Simulation summary

Compound, Space group, Case, Functional, Remark, Result
Si4O5N2/Si(001) interface, -, O atom (bonded to 2 Si at 1.62 to 1.68 Å with an angle of 129°; 2.1 Å from the defect's centre; 5.3 Å into the amorphous Si4O5N2 from the other interface) at a Si dangling bond (backed by two N and one O) with added Cl (charge 0; 4.2 Å into the amorphous Si4O5N2 from the interface) in a stack, PBEsol ΔSCF on HSE06 geometries, atoms' shifts narrowly missed their lab check; one small model of the interface, core-level O 1s binding-energy shift (relative to the same atom without the defect) 0.25 eV; initial-state part of the O 1s shift (relative to the same atom without the defect) 0.28 eV; final-state (screening) part of the O 1s shift (relative to the same atom without the defect) -0.03 eV
bare Al(111), -, "band of the rock of CH3 bonded to N (the highest in wavenumber of 3 such; one mode per cell) at the reacting site before the step SiMe3* → SiMe2* + Me* (earlier: SiMe3(NMe2) dissociates at its bond to NMe2), 1.1 nm² cell", r2SCAN+rVV10, such values missed their lab check in r2SCAN+rVV10, harmonic wavenumber 1227 cm-1
cubic yttrium oxide, "Ia-3, #206", "complex of Al substituting for Y and F substituting for O, defect charge +1, C1 point symmetry", DFT-r2SCAN, -, mean distance from Al to 4 O neighbours (for the defect's Al) 1.861 Å; mean distance from F to 3 Y neighbours (for the defect's F) 2.283 Å; net spin moment 0 μB
sp²-hybridized amorphous BN, -, "reaction B-N + H2S → B-SH + H-N of one molecule with one B-N bond, local geometry of one site picked for low-energy transition and final states: 1.48 Å bond from the attacked B (3 N ligands) to the leaving N (bound to 3 B, angles to the bond 102° and 143°)", PBE0-D3(BJ) on r2SCAN+rVV10 geometries, the same calculation in r2SCAN+rVV10 missed its lab check on reaction energies; the glass is a bond-switching model; other bonds change too, "reaction energy (from the free gas and the empty glass, negative if favourable) -2.15 eV"
an O vacancy with added 2 F near the interface of amorphous SiO2 on amorphous InGaZnO4, -, 6.3 Å into the amorphous InGaZnO4 from interface 2, DFT-HSE06, one site in one model; shallow levels aren't counted; its depth differs with its charge, stable charge across the gap of amorphous InGaZnO4 0.00 e
hydroxylated (-111) surface of monoclinic HfO2 with 2.3 terminal and 2.3 bridging OH groups per nm², -, "N atom (in C4H12N2Sb; bonded to 2 C and Sb, and to Hf of the surface; one of 2 alike) of the adsorbed product of the step O-H* + Sb(NMe2)3 → O-Sb(NMe2)2* + HNMe2, adsorbed at an areal density of 0.76/nm²", r2SCAN ΔSCF on r2SCAN+rVV10 geometries, not checked against measurements; the product may have lower forms, initial-state part of the N 1s shift (relative to N bonded to 2 C and Sb in gaseous Sb(NMe2)3) 1.68 eV
amorphous In-Ga-Zn oxide (In:Ga:Zn = 2:1:1), -, "O atom (neighbours Ga at 1.88 Å (which has 4 O), Zn at 1.98 Å (4 O), Zn at 2.15 Å (5 O), In at 2.23 Å (6 O)), defect-free, quenched sample 8, 1 eV broadening, energy scale calibrated to ZnO's measured peak", r2SCAN with half a core hole, not checked against measurements; a learned potential made the glass, peak cross-section of the O K-edge absorption (1st of 3 peaks) 1.25 Mb; peak cross-section of the O K-edge absorption (2nd of 3 peaks) 1.17 Mb; peak cross-section of the O K-edge absorption (3rd of 3 peaks) 0.71 Mb
β-Si3N4(0001) slab capped with 6.0 NH2/nm² and 6.0 NH/nm², -, "etch step (*N)2(*NH)Si(OH) + H2O(g) + NH3(g) → (*N)(*NH)Si(OH)2 + *NH + NH3(g) (H2O breaking the Si-N back bond (to *N), with NH3 as the proton's relay), in-plane cell area of 1.50 nm²", transition-state theory on HSE06-D3(BJ)//r2SCAN+rVV10 with a CCSD(T) cluster correction, r2SCAN+rVV10 missed its lab check on barriers; this method's largest rise lies between other states, "log10 of the rate constant of crossing the barrier in s⁻¹ (from the adsorbed state, 25 °C) -28.4; log10 of the rate constant of crossing the barrier in s⁻¹ (from the adsorbed state, 250 °C) -11.3; log10 of the rate constant of crossing the barrier in s⁻¹ (from the adsorbed state, 600 °C) -2.2"
"a 3-atom Rh cluster on TiN(111), with a full layer of F in the places of the next N", -, "lowest form found, including any reaction with the surface", RPBE, "the same calculation in r2SCAN+rVV10 missed its lab check; it reacts with the surface, and a lower structure may well be missing; an idealized termination", binding energy per atom against isolated adatoms (positive if bound) -0.11 eV
unsupported (101) nanosheet comprising 6 cationic layers of t-Hf0.5Zr0.5O2 (P42/nmc), -, "indexed on a 3.6 × 3.6 × 5.2 Å cell, Hf and Zr in alternate planes, with 2 H2O taken up on each face, doped with 1 La for Hf and 1 interstitial H per 45 Å² cell, dopants in the second cation layer at the face with the higher vacuum level before doping", r2SCAN+rVV10, this method missed its lab check, segregation energy from the film's middle (negative if favorable) -0.602 eV per La
"hydroxylated monoclinic ZrO2(001), with 7.5 bridging OH per nm², after adsorbing 0.9 HCl per nm²", -, 1.07 nm² cell, r2SCAN+rVV10, from a provisional projection, mean ICOHP of the intact back bonds to O before the modification (surface Zr bonded to 1 Cl of the added atoms) -4.60 eV; mean ICOHP of the intact back bonds to O after the modification (surface Zr bonded to 1 Cl of the added atoms) -4.14 eV
hexagonal germanium dioxide, -, "Mg substituting for Ge, spin state with total moment 0 μB for defect charge 0 and 1 μB for defect charge -1, metastable form of the defect at charge -1", DFT-r2SCAN, it has rearranged away from the named sites, mass-weighted displacement ΔQ between the charge states (0/-1) 6.05 amu^½ Å; largest displacement of an atom between the charge states (0/-1) 0.78 Å